{"compound": "ZnInGaO₄", "space_group": "R3m, #160", "system": "zinc-site chromium (Cr_Zn)", "method": "r2SCAN", "unpaired electrons (charge +4)": 0.0, "unpaired electrons (charge +3)": 1, "unpaired electrons (charge +2)": 2, "unpaired electrons (charge +1)": 3, "local moment on the Cr atom (charge +3, in its PAW sphere) [μB]": 0.99, "local moment on the Cr atom (charge +2, in its PAW sphere) [μB]": 1.83}
{"compound": "amorphous SiO₂ with a surface OH density of 4.1 nm⁻²", "system": "etch step (*O)2Si(OH)2 + H3PO4(g) → (*O)Si(OH)2(OPO(OH)2) + *OH (H3PO4 breaking the Si-O back bond; once the site has reacted with 1 H2O), at the Si that starts bonded to O at 1.61, O at 1.63, O at 1.63 and O at 1.63 Å, whose 1.63 Å bond breaks, 1.45 nm² cell", "method": "r2SCAN+rVV10", "remark": "one patch of a glass that a learned potential made; one site of one small amorphous model; the surface is metastable, as it has a lower form", "Si-O distance at the transition state (a bond that the reaction forms) [Å]": 1.68, "O-H distance at the transition state (a bond that the reaction forms) [Å]": 1.39, "O-H distance at the transition state (a bond that the reaction breaks) [Å]": 1.08, "Si-O distance at the transition state (a bond that the reaction breaks) [Å]": 2.02}